Simulation summary

Se on Si's site next to Sn on Si's site in diamond cubic Si in Fd-3m (net spin 1 μB at charge +1 and 0 μB at charge 0) was studied in DD-r²SCAN (remark: such values missed their lab check), where its photoluminescence linewidth at 0 K for recombination of a conduction-band electron with the defect in charge state +1 equals 0.05 eV and its emission linewidth at 0 K for hole capture by the 0 charge state equals 0.06 eV.

Within r2SCAN meta-GGA, N on the O site next to a vacant O site in α-Al₂O₃ (M_tot = 1 μ_B at q = +2, M_tot = 0 μ_B at q = +1, metastable state at q = +2) (remark: such values missed their lab check) is found to have a photoluminescence linewidth at 0 K for recombination of a conduction-band electron with the defect in charge state +2 of 0.78 eV.

Se on O's site in monoclinic ZrO2 in P21/c (on the O site with 3 Zr neighbours at a mean 2.09 Å, net spin 0 μB at charge +8 and 1 μB at charge +7) was studied in HSE06 hybrid DFT (remark: it has rearranged away from the named sites; one charge is never the lowest (negative U); an unsure charge correction; such values missed their lab check), where its photoluminescence linewidth at 0 K for recombination of a conduction-band electron with the defect in charge state +8 equals 0.54 eV.

Within HISS, F on O's site next to interstitial H in HfZrO4 in Pc (on the O site with 1 Hf + 2 Zr neighbours at a mean 2.11 Å, net spin 1 μB at charge -1 and 0 μB at charge -2) (remark: one charge is never the lowest (negative U); one vibration describes it poorly; the host also self-traps holes; such values missed their lab check) is found to have an emission linewidth at 0 K for hole capture by the -2 charge state of 0.44 eV.

A vacant Y site in cubic Y₂O₃ in Ia3̄ (at the Y site with 6 O neighbors (average distance 2.28 Å), spin moment 1 μB in the 0 charge state and 0 μB in the -1 charge state) was studied in r2SCAN meta-GGA (remark: one charge is never the lowest (negative U); such values missed their lab check), where its photoluminescence linewidth at 0 K for recombination of a conduction-band electron with the defect in charge state 0 equals 0.59 eV.

Vanadium on the Si site next to a vacant Si site in 4H-SiC (Si(h) and Si(k) sites, total magnetization 2 μ_B (q = -1) and 1 μ_B (q = -2)) was studied in HISS (remark: the spin is unsure; a lower electronic state was found; such values missed their lab check), where its photoluminescence linewidth at 0 K for recombination of a conduction-band electron with the defect in charge state -1 equals 0.40 eV and its emission linewidth at 0 K for hole capture by the -2 charge state equals 0.36 eV.

Within HSE06 hybrid DFT, vanadium on the Ga site in beta-Ga₂O₃ (at the Ga site with 6 O neighbors (average distance 2.00 Å), spin moment 0 μB in the +2 charge state and 1 μB in the +1 charge state, with the +2 charge state in a metastable structure) (remark: such values missed their lab check) is found to have a photoluminescence linewidth at 0 K for recombination of a conduction-band electron with the defect in charge state +2 of 0.55 eV.

Within HSE06 hybrid DFT, Bi on the Si site in sinoite (Si₂N₂O) (spin magnetic moments of 0 and 1 μB in charge states -1 and -2, respectively) (remark: it has rearranged away from the named sites; one charge is never the lowest (negative U); such values missed their lab check) is found to have an emission linewidth at 0 K for hole capture by the -2 charge state of 0.50 eV.